Simulation summary

[DFT-r2SCAN] PtSi (Pnma), MnP-type structure, axes b < a < c, in tension along [100], other stresses relaxed (remark: in r2SCAN the structure is unstable, or nearly so, even before it's strained): distance between the Pt-Pt neighbours that the load stretches most (at 11.5% tensile strain) = 3.190 Å, distance between the Pt-Pt neighbours that the load stretches most (at 12.5% tensile strain) = 3.219 Å, distance between the Pt-Pt neighbours that the load stretches most (at 13.8% tensile strain) = 3.253 Å, distance between the Pt-Pt neighbours that the load stretches most (at 15% tensile strain) = 3.288 Å